DFT results

Formula	Symmetry	Case	Theory	Result
MnUBa₂S₄O₂	I4/mmm, #139	-	PBEsol	highest zone-center phonon frequency of the computed cell 692.5 cm-1; largest local spin magnetic moment μ_spin 3.857 μ_B
In2S3	R-3c	Y substituting for In, 6.25% Y	HSE06	length of lattice vector a 6.606 Å; unit-cell parameter c 17.73 Å; ⟨dNN⟩ (dopant site, 6-fold coordination) 2.710 Å; relative variation of the volume per atom 0.926 %